C₁₃H₁₅N₃O₂S (P1̄) by r2SCAN+rVV10 => E_above_hull 246 meV/atom, cohesive energy 4.77 eV atom⁻¹, crystal density 1.46 g/cm3
GaPtPdTi (I4̄m2) by r2SCAN meta-GGA => net magnetization 0.23 μB/atom
Ag2CuSiSe4 (I-4) by r2SCAN meta-GGA => ħω_p 2.17 eV, rms Fermi velocity ⟨v_F²⟩^(1/2) 1.98 ×10⁵ m/s, ρ_0λ product 23.3 ×10⁻¹⁶ Ω m², smallest intraband plasma frequency 2.00 eV, maximum plasma frequency 2.25 eV, ρ_0λ along the best axis 20.7 ×10⁻¹⁶ Ω m²
NpCu₃Cl₈ (P1̄) by HSE06 hybrid DFT => calculated minimum direct energy gap 0.14 eV